Q: What does r2SCAN+rVV10 give for the reaction P-O + H2S → P-SH + H-O of one molecule with one P-O bond in phosphorus-doped oxide (PSG) with 1 P per 8 Si (Si32P4O74 cell) (at one 1.59 Å bond picked for a low transition state and for a low product, with the attacked P bonded to 4 O, and the leaving O to 1 P and 1 Si at an angle of 136° to the bond, in the product) (remark: the glass is a bond-switching model)?
A: The QTAIM charge of the attacked P center is 3.32 e, the Bader charge q(O) of the leaving atom is -1.48 e, the Bader charge of the molecule-derived S is -0.39 e and the partial charge (Bader) on the transferred H is 0.67 e.